Relaxed structures from a DFT study of the reaction S-H* + Si2Cl6 → S-Si(SiCl3)Cl2* + HCl (first ligand exchange; SiCl3 = trichlorosilyl) on zinc-blende ZnS(110), with one H2S for each top Zn, a third of them split into SH and H

They can include metastable forms and reference structures, such as a clean host or a free molecule. Learned potentials proposed many of the starting structures, and made any amorphous part.

A slab (Cl6H12S36Si2Zn30), relaxed in r2SCAN+rVV10 with the first 24 atoms held:
86
Lattice="11.3905 0 0 0 10.7391 0 0 0 27.5" pbc="T T F"
S 1.895 3.932 6.009
S 5.694 3.935 6.002
S 9.492 3.94 6
S 1.895 9.301 6.009
S 5.688 9.309 6
S 9.487 9.304 6.002
Zn 0.001 4.998 6.58
Zn 3.793 4.993 6.576
Zn 7.592 4.996 6.572
Zn 3.789 10.368 6.58
Zn 7.589 10.366 6.572
Zn 11.387 10.363 6.576
Zn 5.689 2.686 7.943
Zn 9.492 2.686 7.937
Zn 5.689 8.055 7.937
Zn 9.491 8.056 7.943
Zn 1.89 2.691 7.958
Zn 1.901 8.06 7.958
S 3.791 1.343 8.073
S 7.591 1.341 8.067
S 11.386 1.336 8.069
S -0.001 6.712 8.073
S 3.794 6.706 8.069
S 7.59 6.71 8.067
S 1.892 4 9.925
S 5.704 4.014 9.902
S 9.493 3.996 9.92
S 1.883 9.384 9.913
S 5.692 9.365 9.91
S 9.487 9.361 9.926
Zn 3.786 5.349 9.98
Zn 7.614 5.363 9.972
Zn 11.385 5.359 9.986
Zn 3.801 10.716 9.977
Zn 7.593 10.718 9.975
Zn 11.363 10.733 9.978
Zn 5.69 2.607 11.733
S 3.783 1.328 11.85
S 11.385 1.352 11.847
S 7.597 6.726 11.841
Zn 1.899 7.991 11.757
S 7.601 1.311 11.873
Zn 1.901 2.733 11.885
Zn 9.474 2.714 11.869
S 3.797 6.697 11.859
S 11.38 6.688 11.887
Zn 5.682 8.091 11.862
Zn 9.508 8.095 11.888
S 5.619 4.135 13.565
S 1.964 9.524 13.6
Zn 11.365 5.181 13.676
Zn 7.673 5.336 13.668
Zn 7.632 10.564 13.676
Zn 11.28 10.704 13.683
Zn 4.024 0.104 13.821
S 1.862 3.916 13.84
S 9.437 3.92 13.839
Zn 3.556 5.441 13.819
S 5.727 9.305 13.806
S 9.53 9.281 13.868
H 5.538 3.312 14.635
H 2.032 8.682 14.655
H 6.892 7.786 14.995
H 1.065 2.185 15.154
H 10.51 2.234 15.215
H 7.96 2.335 15.154
H 10.831 7.665 15.181
H 4.256 7.752 15.153
S 0.079 1.365 15.647
S 3.984 1.475 15.637
S 7.433 6.7 15.646
S 7.582 1.164 15.727
H 6.211 1.424 15.66
S 11.289 6.508 15.734
S 3.639 6.692 15.72
H 1.223 6.858 15.718
H 6.183 6.275 15.979
H 4.221 0.499 16.53
Cl 5.686 9.215 17.649
Cl 1.872 9.397 17.612
Cl 1.755 6.318 18.944
Cl 5.56 6.195 19.064
Si 2.531 8.186 19.12
Si 4.887 8.111 19.17
Cl 5.526 8.918 20.926
Cl 1.877 8.986 20.874

A slab (Cl6H12S36Si2Zn30), relaxed in r2SCAN+rVV10 with the first 24 atoms held:
86
Lattice="11.3905 0 0 0 10.7391 0 0 0 27.5" pbc="T T F"
S 1.895 3.932 6.009
S 5.694 3.935 6.002
S 9.492 3.94 6
S 1.895 9.301 6.009
S 5.688 9.309 6
S 9.487 9.304 6.002
Zn 0.001 4.998 6.58
Zn 3.793 4.993 6.576
Zn 7.592 4.996 6.572
Zn 3.789 10.368 6.58
Zn 7.589 10.366 6.572
Zn 11.387 10.363 6.576
Zn 5.689 2.686 7.943
Zn 9.492 2.686 7.937
Zn 5.689 8.055 7.937
Zn 9.491 8.056 7.943
Zn 1.89 2.691 7.958
Zn 1.901 8.06 7.958
S 3.791 1.343 8.073
S 7.591 1.341 8.067
S 11.386 1.336 8.069
S -0.001 6.712 8.073
S 3.794 6.706 8.069
S 7.59 6.71 8.067
S 1.895 4.002 9.926
S 5.707 4.015 9.9
S 9.492 3.995 9.919
S 1.88 9.38 9.913
S 5.688 9.365 9.913
S 9.489 9.36 9.929
Zn 3.79 5.35 9.98
Zn 7.615 5.367 9.973
Zn 11.386 5.355 9.987
Zn 3.797 10.715 9.975
Zn 7.591 10.714 9.972
Zn 11.363 10.735 9.98
Zn 5.689 2.611 11.733
Zn 1.893 7.965 11.74
S 3.781 1.333 11.845
S 11.386 1.362 11.844
S 7.595 6.74 11.837
S 7.6 1.313 11.866
Zn 1.902 2.748 11.897
Zn 9.47 2.722 11.874
S 3.801 6.691 11.863
S 11.376 6.668 11.9
Zn 5.677 8.098 11.871
Zn 9.52 8.092 11.89
S 5.61 4.139 13.559
Zn 7.679 5.328 13.643
S 1.972 9.5 13.573
Zn 11.352 5.139 13.692
Zn 7.647 10.567 13.658
Zn 11.306 10.713 13.664
Zn 4.013 0.1 13.801
S 9.415 3.903 13.849
Zn 3.523 5.419 13.815
S 5.735 9.325 13.815
S 1.849 3.884 13.871
S 9.55 9.294 13.869
H 5.544 3.317 14.628
H 2.042 8.664 14.633
H 6.903 7.789 14.99
H 8.179 2.322 15.143
H 4.27 7.74 15.132
H 10.822 7.65 15.155
S 7.444 6.698 15.63
S 7.692 1.18 15.72
S 0.2 1.347 15.658
H 1.587 1.364 15.693
S 3.87 1.433 15.653
H 6.375 1.542 15.673
S 11.28 6.506 15.735
S 3.642 6.691 15.708
H 1.213 6.854 15.698
H 6.195 6.272 15.963
H 0.112 0.307 16.511
H 4.176 0.443 16.513
Cl 5.706 9.162 17.691
Cl 1.922 9.292 17.675
Cl 1.814 6.161 18.893
Cl 5.64 6.083 18.996
Si 2.585 8.02 19.138
Si 4.941 7.982 19.169
Cl 1.923 8.755 20.918
Cl 5.569 8.734 20.955

A slab (Cl6H12S36Si2Zn30), relaxed in r2SCAN+rVV10 with the first 24 atoms held:
86
Lattice="11.3905 0 0 0 10.7391 0 0 0 27.5" pbc="T T F"
S 1.895 3.932 6.009
S 5.694 3.935 6.002
S 9.492 3.94 6
S 1.895 9.301 6.009
S 5.688 9.309 6
S 9.487 9.304 6.002
Zn 0.001 4.998 6.58
Zn 3.793 4.993 6.576
Zn 7.592 4.996 6.572
Zn 3.789 10.368 6.58
Zn 7.589 10.366 6.572
Zn 11.387 10.363 6.576
Zn 5.689 2.686 7.943
Zn 9.492 2.686 7.937
Zn 5.689 8.055 7.937
Zn 9.491 8.056 7.943
Zn 1.89 2.691 7.958
Zn 1.901 8.06 7.958
S 3.791 1.343 8.073
S 7.591 1.341 8.067
S 11.386 1.336 8.069
S -0.001 6.712 8.073
S 3.794 6.706 8.069
S 7.59 6.71 8.067
S 1.893 4.001 9.924
S 5.708 4.015 9.901
S 9.491 3.996 9.92
S 1.881 9.382 9.91
S 5.69 9.365 9.913
S 9.489 9.36 9.93
Zn 3.79 5.345 9.977
Zn 7.616 5.369 9.976
Zn 11.383 5.355 9.986
Zn 3.8 10.715 9.974
Zn 7.593 10.716 9.973
Zn 11.362 10.737 9.981
Zn 5.691 2.618 11.739
Zn 1.896 7.957 11.729
S 3.783 1.339 11.84
S 11.384 1.365 11.847
S 7.595 6.733 11.846
S 7.602 1.32 11.865
Zn 1.901 2.75 11.895
Zn 9.47 2.732 11.882
S 3.803 6.685 11.86
S 11.378 6.663 11.901
Zn 5.678 8.093 11.867
Zn 9.519 8.084 11.888
S 5.608 4.147 13.571
S 1.975 9.496 13.556
Zn 7.65 10.567 13.649
Zn 11.361 5.139 13.699
Zn 7.678 5.336 13.669
Zn 11.306 10.702 13.656
Zn 4.011 0.098 13.786
Zn 3.516 5.436 13.829
S 5.736 9.328 13.806
S 1.855 3.881 13.871
S 9.419 3.911 13.858
S 9.547 9.289 13.864
H 5.546 3.325 14.64
H 2.056 8.658 14.615
H 6.853 7.792 14.991
H 8.191 2.318 15.138
H 4.258 7.752 15.113
H 10.855 7.686 15.155
S 7.702 1.175 15.712
S 0.214 1.269 15.685
H 1.602 1.342 15.68
S 3.865 1.407 15.657
H 6.388 1.543 15.67
S 11.318 6.538 15.724
S 3.616 6.723 15.71
S 7.421 6.724 15.65
H 1.261 6.875 15.68
H 6.184 6.273 15.994
H 0.205 0.193 16.497
H 4.175 0.408 16.505
Cl 9.333 4.054 17.65
Cl 1.728 4.175 17.56
Cl 9.326 7.076 19.048
Cl 1.699 7.105 19.145
Si 1.017 5.189 19.174
Si 10.049 5.18 19.191
Cl 1.693 4.276 20.864
Cl 9.398 4.368 20.941

A slab (Cl6H12S36Si2Zn30), relaxed in r2SCAN+rVV10 with the first 24 atoms held:
86
Lattice="11.3905 0 0 0 10.7391 0 0 0 27.5" pbc="T T F"
S 1.895 3.932 6.009
S 5.694 3.935 6.002
S 9.492 3.94 6
S 1.895 9.301 6.009
S 5.688 9.309 6
S 9.487 9.304 6.002
Zn 0.001 4.998 6.58
Zn 3.793 4.993 6.576
Zn 7.592 4.996 6.572
Zn 3.789 10.368 6.58
Zn 7.589 10.366 6.572
Zn 11.387 10.363 6.576
Zn 5.69 2.686 7.943
Zn 9.492 2.686 7.937
Zn 5.688 8.055 7.937
Zn 9.491 8.056 7.943
Zn 1.89 2.691 7.958
Zn 1.901 8.06 7.958
S 3.791 1.343 8.074
S 7.591 1.341 8.067
S 11.386 1.336 8.069
S -0.001 6.712 8.073
S 3.794 6.706 8.069
S 7.59 6.71 8.067
S 1.891 4 9.925
S 5.709 4.012 9.905
S 9.492 3.993 9.923
S 1.88 9.385 9.909
S 5.689 9.368 9.911
S 9.488 9.363 9.929
Zn 11.362 -0.001 9.984
Zn 3.789 5.341 9.97
Zn 7.617 5.364 9.972
Zn 11.382 5.357 9.989
Zn 3.798 10.719 9.978
Zn 7.592 10.719 9.976
Zn 5.689 2.62 11.749
Zn 1.892 7.962 11.729
S 3.782 1.34 11.848
S 3.803 6.688 11.844
S 7.6 6.738 11.834
S 7.597 1.319 11.871
S 11.381 1.36 11.854
Zn 1.893 2.746 11.896
Zn 9.469 2.727 11.885
S 11.377 6.664 11.905
Zn 5.682 8.092 11.861
Zn 9.524 8.093 11.888
S 5.61 4.158 13.584
S 1.971 9.491 13.557
Zn 11.351 5.14 13.709
Zn 7.688 5.343 13.653
Zn 7.645 10.574 13.662
Zn 11.313 10.711 13.679
Zn 3.998 0.081 13.788
Zn 3.509 5.418 13.789
S 5.736 9.321 13.804
S 1.846 3.877 13.871
S 9.413 3.903 13.862
S 9.547 9.299 13.865
H 2.076 8.636 14.604
H 5.549 3.348 14.66
H 6.842 7.811 14.967
H 10.739 7.635 15.146
H 4.307 7.758 15.129
H 8.146 2.323 15.166
S 3.535 6.766 15.627
S 7.5 6.778 15.604
S 7.671 1.172 15.73
S 0.253 1.279 15.703
H 1.646 1.332 15.695
S 3.872 1.373 15.672
H 6.349 1.518 15.686
S 11.235 6.516 15.747
H 1.151 6.914 15.698
H 6.334 6.262 16.052
H 0.232 0.207 16.52
H 4.153 0.357 16.511
Cl 2.13 4.423 17.593
Cl 5.482 4.428 17.797
Cl 5.307 8.408 18.174
Cl 1.972 8.272 18.499
Si 3.738 5.077 18.652
Si 3.745 7.414 19.035
Cl 3.634 4.179 20.481
Cl 3.947 7.677 21.049

A slab (H12S36Zn30), relaxed in r2SCAN+rVV10 with the first 24 atoms held:
78
Lattice="11.3905 0 0 0 10.7391 0 0 0 27.5" pbc="T T F"
S 1.895 3.932 6.009
S 5.694 3.935 6.002
S 9.492 3.94 6
S 1.895 9.301 6.009
S 5.688 9.309 6
S 9.487 9.304 6.002
Zn 0.001 4.998 6.58
Zn 3.793 4.993 6.576
Zn 7.592 4.996 6.572
Zn 3.789 10.368 6.58
Zn 7.589 10.366 6.572
Zn 11.387 10.363 6.576
Zn 5.689 2.686 7.943
Zn 9.492 2.686 7.937
Zn 5.689 8.055 7.937
Zn 9.491 8.056 7.943
Zn 1.89 2.691 7.958
Zn 1.901 8.06 7.958
S 3.791 1.343 8.073
S 7.591 1.341 8.067
S 11.386 1.336 8.069
S -0.001 6.712 8.073
S 3.794 6.706 8.069
S 7.59 6.71 8.067
S 1.892 4.001 9.924
S 5.704 4.015 9.901
S 9.493 3.997 9.92
S 1.882 9.385 9.912
S 5.692 9.365 9.91
S 9.487 9.36 9.928
Zn 3.786 5.349 9.979
Zn 7.614 5.364 9.974
Zn 11.386 5.359 9.987
Zn 3.801 10.716 9.976
Zn 7.593 10.718 9.975
Zn 11.361 10.734 9.979
Zn 5.69 2.611 11.734
S 3.784 1.331 11.848
S 11.382 1.357 11.846
S 7.596 6.724 11.846
Zn 1.898 7.988 11.752
S 7.601 1.314 11.871
Zn 1.901 2.735 11.884
Zn 9.472 2.721 11.872
S 3.798 6.696 11.857
S 11.381 6.684 11.892
Zn 5.682 8.088 11.86
Zn 9.509 8.091 11.889
S 5.613 4.136 13.569
S 1.964 9.525 13.59
Zn 11.367 5.178 13.684
Zn 7.667 5.341 13.68
Zn 7.637 10.563 13.669
Zn 11.278 10.703 13.676
Zn 4.027 0.101 13.81
S 1.866 3.913 13.842
S 9.433 3.926 13.845
Zn 3.55 5.454 13.826
S 5.731 9.305 13.801
S 9.532 9.277 13.866
H 5.535 3.311 14.636
H 2.032 8.682 14.645
H 6.867 7.793 15.003
H 1.065 2.182 15.15
H 7.978 2.337 15.147
H 10.513 2.221 15.23
H 10.842 7.654 15.204
H 4.24 7.756 15.164
S 0.089 1.354 15.646
S 7.597 1.165 15.716
S 3.998 1.424 15.662
H 6.227 1.425 15.653
S 3.619 6.698 15.729
S 7.389 6.704 15.666
H 1.242 6.85 15.72
S 11.306 6.498 15.752
H 6.127 6.284 15.965
H 4.287 0.423 16.515

A slab (Cl5H11S36Si2Zn30), relaxed in r2SCAN+rVV10 with the first 24 atoms held:
84
Lattice="11.3905 0 0 0 10.7391 0 0 0 27.5" pbc="T T F"
S 1.895 3.932 6.009
S 5.694 3.935 6.002
S 9.492 3.94 6
S 1.895 9.301 6.009
S 5.688 9.309 6
S 9.487 9.304 6.002
Zn 0.001 4.998 6.58
Zn 3.793 4.993 6.576
Zn 7.592 4.996 6.572
Zn 3.789 10.368 6.58
Zn 7.589 10.366 6.572
Zn 11.387 10.363 6.576
Zn 5.689 2.686 7.943
Zn 9.492 2.686 7.937
Zn 5.689 8.055 7.937
Zn 9.491 8.056 7.943
Zn 1.89 2.691 7.958
Zn 1.901 8.06 7.958
S 3.791 1.343 8.073
S 7.591 1.341 8.067
S 11.386 1.336 8.069
S -0.001 6.712 8.073
S 3.794 6.706 8.069
S 7.59 6.71 8.067
S 1.892 3.999 9.925
S 5.707 4.013 9.906
S 9.491 3.994 9.92
S 1.884 9.382 9.915
S 5.689 9.364 9.914
S 9.488 9.363 9.924
Zn 3.788 5.341 9.968
Zn 7.616 5.365 9.972
Zn 11.381 5.355 9.987
Zn 3.802 10.721 9.982
Zn 7.59 10.718 9.976
Zn 11.363 10.734 9.98
Zn 5.694 2.615 11.744
Zn 1.889 7.955 11.736
S 11.378 1.366 11.841
S 3.803 6.684 11.848
S 7.6 6.738 11.832
S 3.788 1.337 11.855
S 7.599 1.318 11.869
Zn 1.895 2.735 11.889
Zn 9.466 2.73 11.883
S 11.375 6.66 11.903
Zn 5.683 8.099 11.877
Zn 9.522 8.095 11.883
S 1.965 9.508 13.55
S 5.642 4.151 13.594
Zn 11.351 5.138 13.706
Zn 3.537 5.336 13.736
Zn 7.72 5.365 13.663
Zn 7.627 10.562 13.657
Zn 11.307 10.727 13.67
Zn 4.017 0.071 13.802
S 5.735 9.304 13.821
S 9.547 9.311 13.849
S 1.838 3.86 13.872
S 9.421 3.897 13.865
H 2.028 8.713 14.639
H 5.566 3.337 14.667
H 6.748 7.763 15.033
H 10.743 7.664 15.095
H 8.128 2.308 15.197
S 3.637 6.846 15.493
S 7.621 6.84 15.582
S 7.658 1.149 15.74
S 0.241 1.268 15.708
H 1.633 1.335 15.695
S 3.863 1.381 15.667
H 6.335 1.498 15.704
S 11.221 6.55 15.723
H 1.138 6.92 15.667
H 6.644 6.172 16.23
H 0.236 0.181 16.505
H 4.153 0.38 16.522
Si 3.601 5.829 17.286
Cl 5.256 4.616 17.593
Cl 1.973 4.637 17.661
Cl 5.386 8.645 18.509
Cl 2.072 8.809 18.459
Si 3.671 7.572 18.829
Cl 3.606 6.992 20.778

A slab (Cl5H11S36Si2Zn30), relaxed in r2SCAN+rVV10 with the first 24 atoms held:
84
Lattice="11.3905 0 0 0 10.7391 0 0 0 27.5" pbc="T T F"
S 1.895 3.932 6.009
S 5.694 3.935 6.002
S 9.492 3.94 6
S 1.895 9.301 6.009
S 5.688 9.309 6
S 9.487 9.304 6.002
Zn 0.001 4.998 6.58
Zn 3.793 4.993 6.576
Zn 7.592 4.996 6.572
Zn 3.789 10.368 6.58
Zn 7.589 10.366 6.572
Zn 11.387 10.363 6.576
Zn 5.689 2.686 7.943
Zn 9.492 2.686 7.937
Zn 5.689 8.055 7.937
Zn 9.491 8.056 7.943
Zn 1.89 2.691 7.958
Zn 1.901 8.06 7.958
S 3.791 1.343 8.073
S 7.591 1.341 8.067
S 11.386 1.336 8.069
S -0.001 6.712 8.073
S 3.794 6.706 8.069
S 7.59 6.71 8.067
S 1.893 3.999 9.925
S 5.707 4.015 9.903
S 9.49 3.994 9.922
S 1.885 9.383 9.914
S 5.691 9.359 9.919
S 9.487 9.363 9.923
Zn 3.789 5.344 9.969
Zn 7.615 5.367 9.974
Zn 11.381 5.352 9.982
Zn 3.807 10.717 9.978
Zn 7.589 10.719 9.976
Zn 11.362 10.733 9.98
Zn 5.693 2.618 11.74
Zn 1.893 7.958 11.733
S 11.379 1.363 11.842
S 7.595 6.732 11.839
S 3.791 1.334 11.85
S 7.598 1.323 11.869
Zn 1.901 2.726 11.882
Zn 9.468 2.729 11.887
S 3.803 6.685 11.851
S 11.371 6.672 11.89
Zn 5.684 8.103 11.892
Zn 9.506 8.098 11.885
S 5.654 4.149 13.592
S 1.958 9.505 13.551
Zn 11.368 5.132 13.653
Zn 3.555 5.328 13.732
Zn 7.727 5.363 13.68
Zn 7.611 10.562 13.653
Zn 11.308 10.729 13.675
Zn 4.019 0.068 13.795
S 5.726 9.3 13.839
S 9.537 9.325 13.841
S 1.85 3.856 13.863
S 9.44 3.903 13.871
H 2.008 8.723 14.648
H 5.571 3.339 14.668
H 8.527 7.696 15.095
H 8.093 2.317 15.21
H 6.584 7.554 15.201
S 3.632 6.822 15.513
S 7.64 6.789 15.62
S 7.635 1.151 15.743
S 0.244 1.269 15.71
H 1.641 1.325 15.699
S 3.844 1.377 15.663
H 6.31 1.492 15.713
S 11.325 6.573 15.681
H 1.296 6.762 15.678
H 0.226 0.181 16.504
H 4.136 0.374 16.515
H 0.063 5.519 16.51
Si 3.834 5.786 17.288
Cl 5.523 4.61 17.4
Cl 2.268 4.551 17.819
Cl 5.542 8.723 18.406
Cl 2.252 8.587 18.768
Si 3.98 7.486 18.875
Cl 4.213 6.821 20.784

A slab (Cl5H11S36Si2Zn30), relaxed in r2SCAN+rVV10 with the first 24 atoms held:
84
Lattice="11.3905 0 0 0 10.7391 0 0 0 27.5" pbc="T T F"
S 1.895 3.932 6.009
S 5.694 3.935 6.002
S 9.492 3.94 6
S 1.895 9.301 6.009
S 5.688 9.309 6
S 9.487 9.304 6.002
Zn 0.001 4.998 6.58
Zn 3.793 4.993 6.576
Zn 7.592 4.996 6.572
Zn 3.789 10.368 6.58
Zn 7.589 10.366 6.572
Zn 11.387 10.363 6.576
Zn 5.689 2.686 7.943
Zn 9.492 2.686 7.937
Zn 5.689 8.055 7.937
Zn 9.491 8.056 7.943
Zn 1.89 2.691 7.958
Zn 1.901 8.06 7.958
S 3.791 1.343 8.073
S 7.591 1.341 8.067
S 11.386 1.336 8.069
S -0.001 6.712 8.073
S 3.794 6.706 8.069
S 7.59 6.71 8.067
S 1.894 3.992 9.928
S 5.705 4.01 9.906
S 9.491 3.987 9.927
S 1.884 9.387 9.911
S 5.691 9.368 9.915
S 9.487 9.367 9.922
Zn 11.361 0 9.985
Zn 3.787 5.342 9.973
Zn 11.383 5.344 9.973
Zn 7.616 5.358 9.967
Zn 3.802 10.722 9.98
Zn 7.593 10.725 9.98
Zn 5.693 2.609 11.743
Zn 1.895 7.963 11.732
S 7.597 6.738 11.819
S 3.787 1.329 11.861
S 7.607 1.325 11.878
S 11.374 1.358 11.858
Zn 1.894 2.726 11.894
Zn 9.475 2.74 11.906
S 3.802 6.681 11.858
S 11.374 6.677 11.864
Zn 5.682 8.095 11.87
Zn 9.514 8.104 11.884
S 5.647 4.146 13.586
S 1.966 9.491 13.558
Zn 7.646 10.548 13.649
Zn 11.374 5.174 13.655
Zn 7.712 5.375 13.653
Zn 11.297 10.687 13.67
Zn 4.008 0.057 13.807
Zn 3.547 5.336 13.752
S 5.739 9.302 13.816
S 1.835 3.869 13.869
S 9.443 3.943 13.883
S 9.538 9.275 13.868
H 1.978 8.682 14.638
H 5.581 3.334 14.663
H 6.721 7.816 14.995
H 8.128 2.312 15.185
S 0.059 6.811 15.556
S 3.634 6.783 15.562
S 7.547 6.85 15.568
S 0.237 1.24 15.71
S 7.665 1.153 15.73
H 1.627 1.318 15.692
S 3.864 1.377 15.664
H 6.341 1.494 15.69
H 10.146 6.766 15.894
H 6.53 6.206 16.177
H 0.242 0.147 16.499
H 4.151 0.38 16.525
H 0.433 5.895 16.474
Si 3.652 5.694 17.303
Cl 5.322 4.48 17.537
Cl 2.05 4.446 17.689
Cl 5.377 8.485 18.681
Cl 2.061 8.486 18.827
Si 3.73 7.306 18.98
Cl 3.809 6.528 20.861

A slab (Cl5H11S36Si2Zn30), relaxed in r2SCAN+rVV10 with the first 24 atoms held:
84
Lattice="11.3905 0 0 0 10.7391 0 0 0 27.5" pbc="T T F"
S 1.895 3.932 6.009
S 5.694 3.935 6.002
S 9.492 3.94 6
S 1.895 9.301 6.009
S 5.688 9.309 6
S 9.487 9.304 6.002
Zn 0.001 4.998 6.58
Zn 3.793 4.993 6.576
Zn 7.592 4.996 6.572
Zn 3.789 10.368 6.58
Zn 7.589 10.366 6.572
Zn 11.387 10.363 6.576
Zn 5.69 2.686 7.943
Zn 9.492 2.686 7.937
Zn 5.688 8.055 7.937
Zn 9.491 8.056 7.943
Zn 1.89 2.691 7.958
Zn 1.901 8.06 7.958
S 3.791 1.343 8.074
S 7.591 1.341 8.067
S 11.386 1.336 8.069
S -0.001 6.712 8.073
S 3.794 6.706 8.069
S 7.59 6.71 8.067
S 1.893 4 9.924
S 5.707 4.014 9.906
S 9.491 3.995 9.92
S 1.883 9.382 9.915
S 5.688 9.364 9.914
S 9.488 9.363 9.924
Zn 3.789 5.343 9.969
Zn 7.616 5.366 9.972
Zn 11.382 5.355 9.987
Zn 3.802 10.72 9.981
Zn 7.589 10.718 9.976
Zn 11.363 10.734 9.98
Zn 5.694 2.617 11.745
Zn 1.888 7.957 11.737
S 11.378 1.367 11.841
S 3.803 6.686 11.85
S 7.6 6.739 11.831
S 3.788 1.337 11.854
S 7.599 1.318 11.87
Zn 1.896 2.736 11.888
Zn 9.465 2.73 11.882
S 11.374 6.661 11.904
Zn 5.684 8.1 11.877
Zn 9.522 8.096 11.884
S 1.966 9.508 13.55
S 5.641 4.154 13.592
Zn 11.351 5.139 13.707
Zn 3.537 5.341 13.739
Zn 7.718 5.367 13.663
Zn 7.629 10.563 13.659
Zn 11.309 10.729 13.669
Zn 4.019 0.072 13.8
S 5.737 9.305 13.822
S 9.55 9.312 13.85
S 1.839 3.863 13.87
S 9.419 3.899 13.864
H 2.024 8.714 14.639
H 5.566 3.339 14.666
H 6.744 7.762 15.036
H 10.747 7.664 15.099
H 8.137 2.312 15.183
S 3.636 6.842 15.507
S 7.618 6.839 15.584
S 7.665 1.157 15.735
S 0.246 1.272 15.706
H 1.639 1.335 15.697
S 3.865 1.382 15.665
H 6.343 1.507 15.697
S 11.221 6.547 15.726
H 1.139 6.916 15.674
H 6.641 6.17 16.232
H 0.233 0.187 16.506
H 4.152 0.381 16.521
Si 3.599 5.795 17.283
Cl 1.972 4.594 17.635
Cl 5.259 4.582 17.571
Cl 5.368 8.588 18.589
Cl 2.054 8.729 18.55
Si 3.662 7.492 18.875
Cl 3.606 6.845 20.804

A slab (Cl5H11S36Si2Zn30), relaxed in r2SCAN+rVV10 with the first 24 atoms held:
84
Lattice="11.3905 0 0 0 10.7391 0 0 0 27.5" pbc="T T F"
S 1.895 3.932 6.009
S 5.694 3.935 6.002
S 9.492 3.94 6
S 1.895 9.301 6.009
S 5.688 9.309 6
S 9.487 9.304 6.002
Zn 0.001 4.998 6.58
Zn 3.793 4.993 6.576
Zn 7.592 4.996 6.572
Zn 3.789 10.368 6.58
Zn 7.589 10.366 6.572
Zn 11.387 10.363 6.576
Zn 5.69 2.686 7.943
Zn 9.492 2.686 7.937
Zn 5.688 8.055 7.937
Zn 9.491 8.056 7.943
Zn 1.89 2.691 7.958
Zn 1.901 8.06 7.958
S 3.791 1.343 8.074
S 7.591 1.341 8.067
S 11.386 1.336 8.069
S -0.001 6.712 8.073
S 3.794 6.706 8.069
S 7.59 6.71 8.067
S 1.896 4.001 9.928
S 5.704 4.017 9.902
S 9.49 3.994 9.916
S 1.886 9.377 9.916
S 5.686 9.36 9.918
S 9.489 9.367 9.921
Zn 11.383 5.35 9.982
Zn 3.788 5.352 9.982
Zn 7.614 5.362 9.967
Zn 3.802 10.721 9.981
Zn 7.586 10.717 9.975
Zn 11.368 10.733 9.978
Zn 5.691 2.626 11.743
Zn 1.889 7.945 11.734
S 11.387 1.375 11.831
S 7.598 6.739 11.821
S 3.791 1.339 11.855
S 7.595 1.322 11.867
Zn 1.907 2.747 11.9
Zn 9.467 2.724 11.874
S 3.8 6.676 11.883
S 11.371 6.656 11.896
Zn 5.677 8.097 11.884
Zn 9.52 8.092 11.873
S 1.957 9.504 13.535
S 5.643 4.166 13.593
Zn 7.734 5.361 13.642
Zn 7.623 10.561 13.65
Zn 11.301 10.722 13.641
Zn 11.354 5.134 13.698
Zn 4.016 0.06 13.79
Zn 3.549 5.355 13.812
S 5.738 9.3 13.827
S 9.544 9.309 13.836
S 1.848 3.869 13.889
S 9.426 3.887 13.858
H 2.004 8.723 14.633
H 5.596 3.339 14.656
H 6.738 7.712 15.077
H 10.805 7.683 15.084
H 8.12 2.314 15.183
S 7.693 6.841 15.561
S 3.591 6.898 15.569
S 7.656 1.155 15.731
S 0.217 1.255 15.677
H 1.613 1.311 15.684
S 3.834 1.351 15.665
H 6.333 1.494 15.694
S 11.213 6.541 15.707
H 1.149 6.853 15.712
H 6.814 6.101 16.268
H 0.188 0.175 16.482
H 4.124 0.337 16.503
Cl 5.287 4.405 17.294
Si 4.047 6.069 17.405
Cl 1.144 4.005 17.761
Cl 5.059 7.464 18.539
Si 2.279 5.379 18.756
Cl 1.119 6.991 19.232
Cl 2.976 4.538 20.474
